Compound, Functional, Remark, Energy of reaction with all species adsorbed separately [eV]
the reaction SiH2(CH3)2* → SiH(CH3)2* + H* on Mo(110), RPBE//rev-vdW-DF2, not checked against measurements, -0.30